Computed values

MoP (space group P-6m2) (-1% uniaxial strain along [11-20]) was studied in MACE-MPA-0 (machine-learned potential), where its E_strain equals 1.538 meV/atom and its uniaxial stress (tension positive) equals -3.461 GPa.
orthorhombic SnCdO2 (space group Pmm2) was studied in DFT (LDA), where its theoretical bandgap energy equals 0.3 eV.
Within DFT-PBEsol, tetragonal Fe2Ba2OS2F2 (space group I4/mmm) (uniaxially strained by -3.6% along [001], zero transverse strain) is found to have a magnetic moment per atom of 0.8 Bohr magnetons per atom.
tetragonal SiS2 (space group I-42d) was studied in PBEsol+D3, where its energy per atom referenced to the Ibam structure equals -39.14 meV/atom.
monoclinic WZnO3 (space group C2/m) was studied in DFT-r2SCAN (remark: without LO-TO splitting), where its highest-frequency Γ mode without LO–TO splitting equals 773 cm⁻¹.
Within DFT-PBEsol, O3-NaCoO2 (space group R-3m) (remark: doubtful) is found to have a theoretical smallest direct gap of 0.916 eV.
Within MS2, hexagonal SnSSe (space group P63mc) (using the WSSe cell parameters) is found to have a density of states at the Fermi energy of 0.522 states/eV per atom.
aluminum arsenide (-2.4% strain applied along the [001] axis) was studied in PBE+D3(BJ), where its theoretical smallest direct gap equals 2.000 eV. In experiments on unstrained AlAs (F-43m), the smallest direct gap is 3.13 eV.
Within DFT (LDA), orthorhombic Mo3WS8 (space group Pmm2) is found to have a hole effective mass (harmonic mean over directions) of 0.676 m₀.
orthorhombic SnGe2SiO8 (space group Cmmm) (-1% strain applied along the [100] axis) was studied in DFT-PBEsol, where its static dielectric constant ε0 equals 15.
AlNbO4 (space group Cmmm) (+2.4% biaxial strain in the (010) plane) was studied in MACE-MPA-0 (machine-learned potential), where its V/N equals 11 A^3/atom.
hexagonal SbAgSn2Al2 (space group P-6m2) was studied in DFT-r2SCAN (remark: doubtful: it includes the strain energy of another functional's geometry), where its enthalpy of formation equals 0.3 eV/atom.
tetragonal Ga2Th (space group I41/amd) (+1.6% (001) biaxial strain) was studied in DFT-r2SCAN, where its E_strain equals 7.035 meV/atom and its avg. in-plane stress (+ = tension) equals 3.093 GPa.
NaAlTe2 (space group P3m1) was studied in BLYP, where its enthalpy of formation equals -0.7 eV/atom.
Within DFT-PBE, Mg5LaY4 (space group P4/mmm) (-1.5% uniaxial strain along [100], other dimensions held) is found to have an average nearest-neighbor distance of 3.287 Å, a distance from lanthanum to the closest atom in its first coordination shell of 3.419 Å and a maximum first-shell bond length around lanthanum of 3.996 Å.
Within DFT-PBEsol, cubic PtSe (space group Fm-3m) (using the PdSe cell parameters) is found to have an average DOS within approximately ±0.2 eV of the Fermi level of 0.506 states/eV per atom, an average band velocity magnitude at EF of 11.17 10⁵ m/s, a shear modulus (VRH average) of 33.11 GPa, an E_Hill of 92.91 GPa, an elastic stiffness c11 of 308.6 GPa and an elastic stiffness c12 of 85.90 GPa.
An isolated sheet of TaMoS4 (using the MoReS4 cell parameters) was studied in DFT-PBE, where its average nearest-neighbor distance equals 2.417 Å, its thickness t measured between outermost atomic centres equals 3.192 Å and its avg. NN distance at the Ta site (6 neighbors) equals 2.440 Å.
Within DFT-PBEsol, CoPdB (space group Ima2) is found to have an average DOS within approximately ±0.2 eV of the Fermi level of 0.940 states/eV per atom, a spin polarization near EF of -41.89 % and a largest local magnetic moment (spin contribution) of 0.636 Bohr magnetons.
Within DFT-PBE, orthorhombic MoW (space group Cmme) (-1.5% (001) biaxial strain) is found to have an average DOS within approximately ±0.2 eV of the Fermi level of 0.544 states/eV per atom, an average band velocity magnitude at EF of 7.528 10⁵ m/s, an E_strain of 11.06 meV/atom and an avg. in-plane stress (+ = tension) of -8.008 GPa.
Within DFT-PBE, orthorhombic Al2Ni2CoTi (space group Amm2) is found to have an enthalpy of formation of -0.5 eV/atom.
SO2 (space group P41212) was studied in DFT-PBE, where its highest zone-center phonon frequency of the computed cell equals 1242 cm⁻¹.
Within DFT-PBEsol, Ni4Cd3Ge3 (space group P2/m) (at 10 GPa) is found to have an average DOS within approximately ±0.2 eV of the Fermi level of 0.325 states/eV per atom.
Within DFT-PBE, tetragonal Zr2SrBaO6 (space group P4/mmm) (-2.4% (110) biaxial strain) is found to have an average electron effective mass of 0.49 m₀.
monoclinic Si2GeO6 (space group C2) (-1.6% (010) biaxial strain) was studied in MACE-MPA-0 (machine-learned potential), where its lowest Γ-point phonon frequency excluding acoustic modes (imaginary reported as negative) equals 120.2 cm⁻¹.
cubic thallium chloride (space group Fm-3m) was studied in DFT (LDA), where its theoretical smallest direct gap equals 2.296 eV. In the lab, TlCl (CsCl structure, Pm-3m) shows a smallest direct gap of 3.41 eV (4.2 K, X6+ to X6-).
rutile hafnium oxide was studied in DFT-r2SCAN, where its enthalpy of formation equals -3.9 eV/atom. Experiment gives HfO2 (phase not stated) a formation enthalpy of -1113.7 kJ/mol.
Within DFT-PBEsol, rhombohedral Pb2SSe (space group R-3m) is found to have a V/N of 27 A^3/atom.
Within EAM (force field), trigonal Ta2W (space group P-3m1) is found to have a lowest Γ-point phonon frequency excluding acoustic modes (imaginary reported as negative) of 98.49 cm⁻¹.
Within DFT-PBEsol, B2 RuNb is found to have an average DOS within approximately ±0.2 eV of the Fermi level of 1.540 states/eV per atom and an average band velocity magnitude at EF of 3.428 10⁵ m/s.
trigonal nickel antimonate (space group P-31m) (using the NiAs2O6 cell parameters) was studied in DFT-PBE, where its magnetic moment per atom equals 0.2 Bohr magnetons per atom.
Within SevenNet-0 (machine-learned potential), chalcopyrite magnesium silicon arsenide is found to have an elastic stiffness c44 of 23.45 GPa, a Hill-averaged Poisson ratio of 0.349, an aggregate compressional wave velocity VP of 4.937 km s⁻¹, an isotropic aggregate VS of 2.380 km s⁻¹ and an elastic Debye temperature θD of 275.6 K.
Within PET-MAD-S 1.6 (machine-learned potential), SnGeSi12 (space group R3m) (-0.75% biaxial strain in the (0001) plane) is found to have a V/N of 21 A^3/atom.